crystal, space group, case, functional, result
Ba₂MnCoO₆, P3̄m1, -, r²SCAN, density of states N(E) averaged over approximately E_F ± 0.4 eV 0.422 states/eV per atom; spin polarization ratio near the Fermi energy -62.04 %; largest atomic spin magnetic moment 2.734 Bohr magnetons
dhcp aluminium, P6₃/mmc, with +2% equibiaxial strain applied parallel to (0001), GGA-PBEsol, density of states N(E) averaged over approximately E_F ± 0.4 eV 0.412 states/eV per atom